At the hybrid DFT (HSE06) level, a Zr dopant on a Ti site (Zr_Ti) (3-fold site) in Hf₂N₄Ti₃ (#164) (1 in 12) shows a N(E) within ~0.4 eV of EF of 0.333 states/eV per atom.
According to hybrid DFT (HSE06), a neutral Ni-on-La antisite defect (Ni_La) in AgLa₂Ni₄Si₃ (#115) (30-atom cell) has a N(E) within ~0.4 eV of EF of 0.423 states/eV per atom.
According to SOGGA, neutral H at an interstitial site (Hᵢ) in MoV₆W (#38) (32-atom cell) has a N(E) within ~0.4 eV of EF of 1.196 states/eV per atom.
According to hybrid DFT (HSE06), a neutral Pd-on-Cu antisite defect (Pd_Cu) (5-fold site) in As₄Cu₃La₂Pd (#115) (30-atom cell) has a N(E) within ~0.4 eV of EF of 0.259 states/eV per atom.
At the DFT (r2SCAN) level, a neutral Eu vacancy (V_Eu) in EuLiPSe₄ (#40) (28-atom cell) shows a N(E) within ~0.4 eV of EF of 0.649 states/eV per atom, a spin polarisation near the Fermi level of 62.42 %, a total spin magnetic moment of the cell of 19.1 Bohr magnetons and a maximum local spin moment of 6.642 Bohr magnetons.
At the DFT (PBEsol) level, a Zn dopant on a Ni site (Zn_Ni) in CuNiP (#216) (1 in 8) shows a N(E) within ~0.4 eV of EF of 0.554 states/eV per atom.
According to hybrid DFT (HSE06), TiWNi2Si2 (P21/m) has a N(E) within ~0.4 eV of EF of 0.406 states/eV per atom.
According to DFT (r2SCAN), an I dopant on a S site (I_S) (next to 3 Nb) in MoNbS₂Se₂ (#44) (25% I) has a N(E) within ~0.4 eV of EF of 0.277 states/eV per atom.
According to r2SCAN+D3(BJ), Hf₂S₂SeTaTe₅Ti (#6) has a N(E) within ~0.4 eV of EF of 0.416 states/eV per atom and an excess enthalpy over a mechanical mixture of Pm Hf₃TaS₂Te₅Se and Pm Ti₃TaS₂Te₅Se of -3.935 meV/atom.
At the TPSS level, a neutral Sn vacancy (V_Sn) in Ru₂SnZr (#225) (32-atom cell) shows a N(E) within ~0.4 eV of EF of 0.631 states/eV per atom.
At the DFT (LDA) level, Ba₄Ca₅ (#139) shows a N(E) within ~0.4 eV of EF of 1.472 states/eV per atom.
At the r2SCAN+rVV10 level, a Ni dopant on a Cu site (Ni_Cu) (next to 1 Co, 1 Cu and 6 Sn) in Au₂CoCu₃Sn₆ (#156) (1 in 9) shows a N(E) within ~0.4 eV of EF of 0.415 states/eV per atom.
According to r2SCAN+SOC, Ca₆FO₅ (#12) has a N(E) within ~0.4 eV of EF of 0.192 states/eV per atom.
According to DFT (r2SCAN), FeNi₅Pt₂ (#65) has a N(E) within ~0.4 eV of EF of 0.901 states/eV per atom, a spin polarisation near the Fermi level of -66.34 % and a maximum local spin moment of 3.309 Bohr magnetons.
At the DFT (r2SCAN) level, a Co dopant on a Nb site (Co_Nb) (4-fold site) in tetragonal N₃Nb₄ (5% Co) shows a N(E) within ~0.4 eV of EF of 0.385 states/eV per atom, a spin polarisation near the Fermi level of -3.88 %, a total spin magnetic moment of the cell of 1.657 Bohr magnetons and a maximum local spin moment of 1.700 Bohr magnetons.
According to LDA+U+SOC, an As dopant on a Cu site (As_Cu) in CuO (#131) (1 in 16) has a N(E) within ~0.4 eV of EF of 0.537 states/eV per atom.
At the v2-sregTM level, RuNiCu (P3m1) shows a N(E) within ~0.4 eV of EF of 1.176 states/eV per atom.
According to DFT (PBEsol), a neutral Cu interstitial in CuSO4 (Pnma) (48-atom cell) (remark: not the ground state) has a N(E) within ~0.4 eV of EF of 0.272 states/eV per atom, a spin polarisation near the Fermi level of -70.91 %, a total spin magnetic moment of the cell of 6.999 Bohr magnetons and a maximum local spin moment of 0.588 Bohr magnetons.
At the DFT (LDA) level, a neutral O interstitial in LaScZn2 (P4/mmm) (32-atom cell) shows a N(E) within ~0.4 eV of EF of 0.873 states/eV per atom.
According to vdW-DF-C09, NiAs-type CuSn (#194) has a N(E) within ~0.4 eV of EF of 0.317 states/eV per atom.
At the r2SCAN+SOC level, a neutral P vacancy in La3Rh9P2 (P-3m1) (28-atom cell) shows a N(E) within ~0.4 eV of EF of 0.802 states/eV per atom.
At the DFT (PBEsol) level, a neutral Pt vacancy (V_Pt) in half-Heusler MgPtSn (24-atom cell) shows a N(E) within ~0.4 eV of EF of 0.432 states/eV per atom.
According to MS-PBEl, AlO₄Pt (#109) (remark: doubtful: the average over energy may be far from the value at the Fermi level itself, and can even change the other way) has a N(E) within ~0.4 eV of EF of 0.443 states/eV per atom.
At the r2SCAN+rVV10 level, Mn₂S₆Ti (#164) shows a N(E) within ~0.4 eV of EF of 0.142 states/eV per atom, a spin polarisation near the Fermi level of 26.42 % and a maximum local spin moment of 3.134 Bohr magnetons.